Simulation summary

[r2SCAN] monoclinic HfO2 (space group P21/c), Sr on Hf's site next to a vacancy of O, charge 0, on the O site with 3 Hf at 2.04 to 2.14 Å (remark: such values missed their lab check): initial-state ΔEB(O 1s) w.r.t. perfect crystal (one atom at r = 3.0 Å from defect center, 2nd highest value of 3 site types at this r) = 0.32 eV, initial-state ΔEB(O 1s), defective minus perfect crystal, for a single atom 3.0 Å from the defect centre (highest signed value of 3 site types there) = 0.64 eV, initial-state O 1s core-level binding energy shift relative to the pristine crystal for an atom 3.2 Å from the defect center = 0.09 eV, initial-state contribution to the O 1s XPS binding-energy shift from the pristine crystal, averaged over 2 atoms 3.3 Å from the defect centre = -0.53 eV, initial-state O 1s core-level binding energy shift relative to the pristine crystal for an atom 4.0 Å from the defect center = 0.10 eV, initial-state O 1s core-level binding energy shift relative to the pristine crystal for an atom 5.0 Å from the defect center = 0.57 eV
[r2SCAN] m-ZrO2, magnesium incorporated on the zirconium sublattice neighboring hafnium incorporated on the zirconium sublattice, charge state 0 (remark: such values missed their lab check): initial-state O 1s core-level binding energy shift relative to the pristine crystal for an atom 1.3 Å from the defect center = -0.48 eV, initial-state O 1s core-level binding energy shift relative to the pristine crystal for an atom 1.4 Å from the defect center = -0.30 eV, initial-state O 1s core-level binding energy shift relative to the pristine crystal for an atom 2.4 Å from the defect center = -0.11 eV, O 1s binding-energy shift from the defect-free crystal in the initial-state approximation (average of 2 atoms 2.9 Å from the defect center, 3rd highest shift of 3 distinct groups at that distance) = -0.41 eV, initial-state ΔEB(O 1s) w.r.t. perfect crystal (one atom at r = 2.9 Å from defect center, 2nd highest value of 3 site types at this r) = -0.19 eV, initial-state ΔEB(O 1s), defective minus perfect crystal, for a single atom 2.9 Å from the defect centre (highest signed value of 3 site types there) = -0.13 eV